Compound & Symmetry & measured & Method & Remark & Result \\
\hline
Li$_{4}$InGa$_{3}$Se$_{8}$ & R3m & - & MACE-MPA-0+D3(BJ) (machine-learned potential) & - & elastic stiffness c44 11.16 GPa; maximum phonon frequency at Γ (simulation cell) 440.6 cm^-1; ΔH$_{mix}$ relative to LiInSe$_{2}$ (R3m) and LiGaSe$_{2}$ (R3m) 0.508 meV/atom; isotropic Poisson ratio (VRH) 0.334; isotropic aggregate V$_{P}$ 3.588 km/s; aggregate shear-wave velocity V$_{S}$ 1.793 km/s \\
Hf$_{3}$TaW$_{2}$N$_{6}$ & P$\bar{6}$ & - & SevenNet-0 (machine-learned potential) & - & elastic stiffness c44 54.12 GPa; maximum phonon frequency at Γ (simulation cell) 624.3 cm^-1; ΔH$_{mix}$ relative to HfWN$_{2}$ (P3) and HfTaN$_{2}$ (P3) 18.83 meV/atom; isotropic Poisson ratio (VRH) 0.384; isotropic aggregate V$_{P}$ 4.727 km/s; aggregate shear-wave velocity V$_{S}$ 2.051 km/s \\
In5As3Sb2 & I-4m2 & - & DFT-PBEsol & - & elastic stiffness c44 30.30 GPa; isotropic Poisson ratio (VRH) 0.298; calculated Vickers hardness (empirical relation) 3.503 GPa; isotropic aggregate V$_{P}$ 3.782 km/s; aggregate shear-wave velocity V$_{S}$ 2.029 km/s; elastic Debye temperature θ$_{D}$ 215.4 K \\
GaVSe$_{4}$ & I$\bar{4}$ & - & DFT-PBEsol & doubtful & elastic stiffness c44 14.78 GPa; isotropic Poisson ratio (VRH) 0.241 \\
Fe$_{2}$CoPd & P4/mmm & - & PET-OMat-S (machine-learned potential) & - & elastic stiffness c44 90.03 GPa \\
In$_{3}$Ga$_{2}$P$_{2}$As$_{3}$ & R3m & - & MACE-MPA-0+D3(BJ) (machine-learned potential) & - & elastic stiffness c44 22.56 GPa; isotropic Poisson ratio (VRH) 0.320; calculated Vickers hardness (empirical relation) 3.882 GPa \\
In$_{2}$CTe & R3m & - & PET-OMAD-S+D3(BJ) (machine-learned potential) & - & elastic stiffness c44 5.65 GPa; isotropic Poisson ratio (VRH) 0.361; isotropic aggregate V$_{P}$ 3.646 km/s; aggregate shear-wave velocity V$_{S}$ 1.702 km/s; elastic Debye temperature θ$_{D}$ 199.3 K \\
In$_{2}$Ga$_{3}$AlN$_{6}$ & P3m1 & - & PET-OMat-S (machine-learned potential) & - & elastic stiffness c44 71.34 GPa \\
Sc2GaAlS6 & R3 & - & MACE-MPA-0 (machine-learned potential) & - & elastic stiffness c44 30.44 GPa; maximum phonon frequency at Γ (simulation cell) 334.1 cm^-1 \\
potassium tetrafluorogallate & I$\bar{4}$m2 & - & PET-MAD-S 1.6 (machine-learned potential) & - & elastic stiffness c44 15.98 GPa; isotropic Poisson ratio (VRH) 0.272; isotropic aggregate V$_{P}$ 3.863 km/s; aggregate shear-wave velocity V$_{S}$ 2.162 km/s; elastic Debye temperature θ$_{D}$ 286.2 K \\
Mn2FeNi & P4/mmm & - & MACE-MPA-0 (machine-learned potential) & - & elastic stiffness c44 128.9 GPa; isotropic Poisson ratio (VRH) 0.293; isotropic aggregate V$_{P}$ 5.391 km/s; aggregate shear-wave velocity V$_{S}$ 2.916 km/s; elastic Debye temperature θ$_{D}$ 422.3 K \\
CdMnTe$_{2}$ & P$\bar{3}$m1 & - & PET-OMat-S (machine-learned potential) & - & elastic stiffness c44 6.80 GPa \\
ordered Mg$_{0.2}$Zn$_{0.8}$S & R3m & - & PET-OMat-S (machine-learned potential) & - & elastic stiffness c44 24.90 GPa; isotropic Poisson ratio (VRH) 0.303 \\
zircon-type thorium orthogermanate & - & - & DFT-PBEsol & - & elastic stiffness c44 52.28 GPa; maximum phonon frequency at Γ (simulation cell) 803.5 cm^-1; isotropic Poisson ratio (VRH) 0.352; isotropic aggregate V$_{P}$ 5.779 km/s; aggregate shear-wave velocity V$_{S}$ 2.764 km/s; elastic Debye temperature θ$_{D}$ 381.6 K \\
ordered In$_{0.5}$Ga$_{0.5}$Te & P$\bar{6}$m2 & - & rev-vdW-DF2 & - & elastic stiffness c44 8.22 GPa; isotropic Poisson ratio (VRH) 0.251 \\
GaAlB$_{2}$N$_{4}$ & P3m1 & - & PET-MAD-S 1.6 (machine-learned potential) & - & elastic stiffness c44 125.4 GPa; isotropic Poisson ratio (VRH) 0.273; calculated Vickers hardness (empirical relation) 21.22 GPa; isotropic aggregate V$_{P}$ 10.22 km/s; aggregate shear-wave velocity V$_{S}$ 5.709 km/s; elastic Debye temperature θ$_{D}$ 931.0 K \\
ordered InSe$_{0.5}$S$_{0.5}$ & P$\bar{3}$m1 & - & MACE-MPA-0+D3(BJ) (machine-learned potential) & - & elastic stiffness c44 9.60 GPa; isotropic Poisson ratio (VRH) 0.286 \\
HfTa$_{2}$C$_{3}$ & P$\bar{3}$m1 & - & PET-OMat-S (machine-learned potential) & - & elastic stiffness c44 219.0 GPa \\
Ti$_{3}$AlO$_{6}$ & R3 & - & MACE-MPA-0 (machine-learned potential) & - & elastic stiffness c44 63.72 GPa; maximum phonon frequency at Γ (simulation cell) 612.8 cm^-1; isotropic Poisson ratio (VRH) 0.370; isotropic aggregate V$_{P}$ 8.098 km/s; aggregate shear-wave velocity V$_{S}$ 3.675 km/s; elastic Debye temperature θ$_{D}$ 569.5 K \\
GeSi$_{3}$C$_{3}$Sn & R3m & - & SevenNet-0 (machine-learned potential) & - & elastic stiffness c44 47.53 GPa \\
PbSn$_{4}$Se$_{5}$ & I4/mmm & - & DFT-PBEsol & - & elastic stiffness c44 17.13 GPa; isotropic Poisson ratio (VRH) 0.266; isotropic aggregate V$_{P}$ 3.811 km/s; aggregate shear-wave velocity V$_{S}$ 2.151 km/s; elastic Debye temperature θ$_{D}$ 238.3 K \\
CoNiCu & P3m1 & - & EAM (force field) & - & elastic stiffness c44 60.01 GPa; isotropic Poisson ratio (VRH) 0.302; isotropic aggregate V$_{P}$ 5.280 km/s; aggregate shear-wave velocity V$_{S}$ 2.810 km/s; elastic Debye temperature θ$_{D}$ 417.0 K \\
CdHgSTe & R3m & - & DFT-PBEsol & doubtful & elastic stiffness c44 12.02 GPa; isotropic Poisson ratio (VRH) 0.373; isotropic aggregate V$_{P}$ 3.142 km/s; aggregate shear-wave velocity V$_{S}$ 1.412 km/s; elastic Debye temperature θ$_{D}$ 153.1 K \\
Cs$_{2}$HI & P4/mbm & - & PET-MAD-S 1.6+D3(BJ) (machine-learned potential) & - & elastic stiffness c44 7.12 GPa; maximum phonon frequency at Γ (simulation cell) 607.1 cm^-1 \\
CoPtNi & P4/nmm & - & EAM (force field) & - & elastic stiffness c44 93.17 GPa; isotropic Poisson ratio (VRH) 0.366; isotropic aggregate V$_{P}$ 4.309 km/s; aggregate shear-wave velocity V$_{S}$ 1.979 km/s; elastic Debye temperature θ$_{D}$ 289.8 K \\
TiNbRu$_{4}$Al$_{2}$ & R$\bar{3}$m & - & SevenNet-l3i5 (machine-learned potential) & - & elastic stiffness c44 55.83 GPa; isotropic Poisson ratio (VRH) 0.362; isotropic aggregate V$_{P}$ 5.788 km/s; aggregate shear-wave velocity V$_{S}$ 2.693 km/s; elastic Debye temperature θ$_{D}$ 369.7 K \\
ordered Sc$_{0.5}$In$_{0.5}$N & R$\bar{3}$m & - & PET-OMat-S (machine-learned potential) & - & elastic stiffness c44 74.32 GPa \\
ferroelectric LN & - & C44 59.5 GPa (single crystal, congruent composition), Poisson's ratio 0.25, longitudinal speed of sound 6.57 km/s (acoustic velocity for backward Brillouin scattering), transverse speed of sound 3.57 km/s, Debye temperature 560 K (hexagonal, single crystal) & MACE-MPA-0+D3(BJ) (machine-learned potential) & - & elastic stiffness c44 42.74 GPa; isotropic Poisson ratio (VRH) 0.285; isotropic aggregate V$_{P}$ 6.157 km/s; aggregate shear-wave velocity V$_{S}$ 3.375 km/s; elastic Debye temperature θ$_{D}$ 506.7 K \\
In$_{3}$Ga$_{2}$AlN$_{6}$ & P3m1 & - & PET-OMat-S (machine-learned potential) & - & elastic stiffness c44 63.34 GPa; isotropic Poisson ratio (VRH) 0.275; calculated Vickers hardness (empirical relation) 11.22 GPa \\
GaAlTeO6 & P-421m & - & SevenNet-l3i5 (machine-learned potential) & - & elastic stiffness c44 111.7 GPa \\
In3PAs2 & I-4m2 & - & PET-OMat-S (machine-learned potential) & - & elastic stiffness c44 36.69 GPa; isotropic Poisson ratio (VRH) 0.270; calculated Vickers hardness (empirical relation) 4.212 GPa; isotropic aggregate V$_{P}$ 4.171 km/s; aggregate shear-wave velocity V$_{S}$ 2.341 km/s; elastic Debye temperature θ$_{D}$ 253.7 K \\
NaAgSc$_{2}$Te$_{3}$Se & P4/mmm & - & PET-MAD-S 1.6 (machine-learned potential) & - & elastic stiffness c44 21.03 GPa; maximum phonon frequency at Γ (simulation cell) 230.2 cm^-1; isotropic Poisson ratio (VRH) 0.302; isotropic aggregate V$_{P}$ 4.259 km/s; aggregate shear-wave velocity V$_{S}$ 2.270 km/s; elastic Debye temperature θ$_{D}$ 255.9 K \\